DFT results

| crystal | space group | method | result |
|---|---|---|---|
| La2SiO5 | C2/c | r²SCAN | rms displacement along one axis at 0 K (La) 0.034 Å; rms displacement along one axis at 0 K (Si) 0.042 Å; rms displacement along one axis at 0 K (O) 0.061 Å |
| MnNaKO2 | Cccm | r²SCAN+U | rms displacement along one axis at 0 K (K) 0.067 Å; rms displacement along one axis at 0 K (Na) 0.064 Å; rms displacement along one axis at 0 K (Mn) 0.045 Å; rms displacement along one axis at 0 K (O) 0.065 Å |
| AlIn2MnS6 | C2/c | r²SCAN | rms displacement along one axis at 0 K (Mn) 0.047 Å; rms displacement along one axis at 0 K (In) 0.041 Å; rms displacement along one axis at 0 K (Al) 0.054 Å; rms displacement along one axis at 0 K (S) 0.055 Å |
| Ga2In6PtO8 | Fm-3m | r²SCAN | rms displacement along one axis at 0 K (Pt) 0.026 Å; rms displacement along one axis at 0 K (In) 0.035 Å; rms displacement along one axis at 0 K (Ga) 0.037 Å; rms displacement along one axis at 0 K (O) 0.055 Å |
| hexagonal GeSb2Te4 | R-3m | r²SCAN+rVV10 | rms displacement along one axis at 0 K (Ge) 0.054 Å; rms displacement along one axis at 0 K (Sb) 0.044 Å; rms displacement along one axis at 0 K (Te) 0.040 Å |
| Al4GaP5 | Imm2 | r²SCAN | rms displacement along one axis at 0 K (Ga) 0.042 Å; rms displacement along one axis at 0 K (Al) 0.051 Å; rms displacement along one axis at 0 K (P) 0.048 Å |
| AlLi3F6 | Pna21 | r²SCAN | rms displacement along one axis at 0 K (Li) 0.088 Å; rms displacement along one axis at 0 K (Al) 0.045 Å; rms displacement along one axis at 0 K (F) 0.061 Å |
| SrBaSi4 | Pnma | r²SCAN | rms displacement along one axis at 0 K (Ba) 0.041 Å; rms displacement along one axis at 0 K (Sr) 0.051 Å; rms displacement along one axis at 0 K (Si) 0.060 Å |
| HfSrO3 | Pnma | r²SCAN | rms displacement along one axis at 0 K (Sr) 0.041 Å; rms displacement along one axis at 0 K (Hf) 0.027 Å; rms displacement along one axis at 0 K (O) 0.059 Å |
| Ca3SrSe4 | Cmmm | r²SCAN+rVV10 | rms displacement along one axis at 0 K (Sr) 0.042 Å; rms displacement along one axis at 0 K (Ca) 0.052 Å; rms displacement along one axis at 0 K (Se) 0.043 Å |
| TiAg2I6O18 | R-3 | r²SCAN | rms displacement along one axis at 0 K (Ag) 0.058 Å; rms displacement along one axis at 0 K (Ti) 0.044 Å; rms displacement along one axis at 0 K (I) 0.037 Å; rms displacement along one axis at 0 K (O) 0.065 Å |
| PdGdP | P63/mmc | r²SCAN | rms displacement along one axis at 0 K (Gd) 0.035 Å; rms displacement along one axis at 0 K (Pd) 0.039 Å; rms displacement along one axis at 0 K (P) 0.052 Å |
| HoOCl | P4/nmm | r²SCAN | rms displacement along one axis at 0 K (Ho) 0.031 Å; rms displacement along one axis at 0 K (O) 0.052 Å; rms displacement along one axis at 0 K (Cl) 0.057 Å |
| Al2GeO6H2 | C2/c | r²SCAN | rms displacement along one axis at 0 K (Al) 0.043 Å; rms displacement along one axis at 0 K (Ge) 0.033 Å; rms displacement along one axis at 0 K (O) 0.052 Å; rms displacement along one axis at 0 K (H) 0.145 Å |
| B2SO6 | Ibam | r²SCAN | rms displacement along one axis at 0 K (B) 0.055 Å; rms displacement along one axis at 0 K (S) 0.039 Å; rms displacement along one axis at 0 K (O) 0.055 Å |
| Ba3InSe4Br | I4/mcm | r²SCAN+rVV10 | rms displacement along one axis at 0 K (Ba) 0.043 Å; rms displacement along one axis at 0 K (In) 0.039 Å; rms displacement along one axis at 0 K (Se) 0.049 Å; rms displacement along one axis at 0 K (Br) 0.054 Å |